alpha-Al2O3, Be-on-Al substitution, defect charge -1, Be relaxes away from the ideal site by DFT (r2SCAN) → displacement of Be from the lattice site 0.56 Å
MgO in Fm-3m, Be-on-Mg substitution, neutral charge state, relaxed off-site Be configuration by DFT (r2SCAN) → displacement of Be from the lattice site 0.56 Å